{"compound": "InY5Se4", "space_group": "I4/m", "method": "r2SCAN+rVV10", "shear modulus [GPa]": 44, "Young's modulus [GPa]": 111}
{"compound": "InBi16Gd15O48", "space_group": "R3", "method": "r2SCAN", "shear modulus [GPa]": 36, "Young's modulus [GPa]": 94}
{"compound": "ThCr2Si2-type LaCo2P2", "space_group": "I4/mmm", "method": "r2SCAN", "shear modulus [GPa]": 63, "Young's modulus [GPa]": 162}
{"compound": "PdTc3", "space_group": "P63/mmc", "method": "r2SCAN", "shear modulus [GPa]": 158, "Young's modulus [GPa]": 398}
{"compound": "GdAgNa2Br6", "space_group": "R-3", "method": "r2SCAN+rVV10", "shear modulus [GPa]": 10, "Young's modulus [GPa]": 25}
{"compound": "Mo2TaTi2", "space_group": "R-3m", "method": "r2SCAN", "shear modulus [GPa]": 65, "Young's modulus [GPa]": 175}
{"compound": "rock-salt LaTe", "space_group": "Fm-3m", "method": "PBEsol", "shear modulus [GPa]": 24, "Young's modulus [GPa]": 63}
{"compound": "cubic ThBaO3", "method": "r2SCAN", "shear modulus [GPa]": 54, "Young's modulus [GPa]": 140}